Calculations on intermetallic CaAl7 [Fm-3m] with DFT-r2SCAN yield a σ_abs/V for a small spherical nanoparticle in water at λ = 400–700 nm of 5.3 μm²/μm³ and a σ_abs/V for a small spherical nanoparticle in water at λ = 700–1350 nm of 1.9 μm²/μm³. With r2SCAN+U, we obtain for Sr4Fe3InO12 (strontium iron indium oxide) [Im-3m] a σ_abs/V for a small spherical nanoparticle in water at λ = 400–700 nm of 15 μm²/μm³ and a σ_abs/V for a small spherical nanoparticle in water at λ = 700–1350 nm of 14 μm²/μm³. With DFT-r2SCAN, we obtain for intermetallic TiRh2Cu [P4/mmm] a σ_abs/V for a small spherical nanoparticle in water at λ = 400–700 nm of 7.0 μm²/μm³ and a σ_abs/V for a small spherical nanoparticle in water at λ = 700–1350 nm of 3.1 μm²/μm³. With DFT-r2SCAN, we obtain for iron distannide (FeSn2) [Fm-3m] a σ_abs/V for a small spherical nanoparticle in water at λ = 400–700 nm of 9.5 μm²/μm³ and a σ_abs/V for a small spherical nanoparticle in water at λ = 700–1350 nm of 4.0 μm²/μm³. Calculations on Ca2Pt3Si5 [Ibam] with DFT-r2SCAN yield a σ_abs/V for a small spherical nanoparticle in water at λ = 400–700 nm of 18 μm²/μm³ and a σ_abs/V for a small spherical nanoparticle in water at λ = 700–1350 nm of 6.6 μm²/μm³. Calculations on LaIr2P (lanthanum iridium phosphide) [P6222] with DFT-r2SCAN yield a σ_abs/V for a small spherical nanoparticle in water at λ = 400–700 nm of 10 μm²/μm³ and a σ_abs/V for a small spherical nanoparticle in water at λ = 700–1350 nm of 3.2 μm²/μm³. Calculations on intermetallic Y2RhIrIn4 [Amm2] with DFT-r2SCAN yield a σ_abs/V for a small spherical nanoparticle in water at λ = 400–700 nm of 15 μm²/μm³ and a σ_abs/V for a small spherical nanoparticle in water at λ = 700–1350 nm of 6.4 μm²/μm³. Calculations on intermetallic PtBi3 [Im-3] with r2SCAN+rVV10 yield a σ_abs/V for a small spherical nanoparticle in water at λ = 400–700 nm of 15 μm²/μm³ and a σ_abs/V for a small spherical nanoparticle in water at λ = 700–1350 nm of 4.0 μm²/μm³.